{"formula": "CuTlO2", "sg": "#194", "case": "+3% biaxial strain in the (0001) plane", "xc": "GGA-PBEsol", "energy relative to the unstrained structure [meV atom⁻¹]": 8.695, "mean in-plane normal stress in the tension-positive convention [GPa]": 3.141}
{"formula": "NiCo4RuTi4", "sg": "#123", "case": "+1.5% biaxial strain in the (001) plane, other dimensions held", "xc": "PET-OMat-S (machine-learned potential)", "energy relative to the unstrained structure [meV atom⁻¹]": 7.295, "mean in-plane normal stress in the tension-positive convention [GPa]": 5.813}
{"formula": "Sn2PbSe3", "sg": "#71", "case": "+2.25% biaxial strain in the (001) plane", "xc": "HSE", "energy relative to the unstrained structure [meV atom⁻¹]": 7.261, "mean in-plane normal stress in the tension-positive convention [GPa]": 2.045}
{"formula": "W2Mo2S7Te", "sg": "#156", "case": "+1.6% uniaxial strain along [11-20]", "xc": "rev-vdW-DF2", "energy relative to the unstrained structure [meV atom⁻¹]": 2.901, "uniaxial stress (+ tensile, − compressive) [GPa]": 3.077}
{"formula": "MoO3 (molybdic oxide)", "sg": "#63", "case": "-0.8% biaxial strain in the (100) plane", "xc": "DFT-LDA", "energy relative to the unstrained structure [meV atom⁻¹]": 1.155, "mean in-plane normal stress in the tension-positive convention [GPa]": -1.946}
{"formula": "Sr3Mg2P4", "sg": "C2/m", "case": "+1% biaxial strain in the (100) plane", "xc": "r²SCAN", "energy relative to the unstrained structure [meV atom⁻¹]": 1.706, "mean in-plane normal stress in the tension-positive convention [GPa]": 1.159}
{"formula": "AlPt2Ti", "sg": "#123", "case": "-3% biaxial strain in the (001) plane", "xc": "EAM (force field)", "remark": "doubtful: it relaxed to a cell whose proportions differ from the given one's by over 8%", "energy relative to the unstrained structure [meV atom⁻¹]": 14.32, "mean in-plane normal stress in the tension-positive convention [GPa]": -4.947}
{"formula": "Al2Co3", "sg": "#166", "case": "-0.8% uniaxial strain along [0001]", "xc": "EAM (force field)", "energy relative to the unstrained structure [meV atom⁻¹]": 0.305, "uniaxial stress (+ tensile, − compressive) [GPa]": -0.880}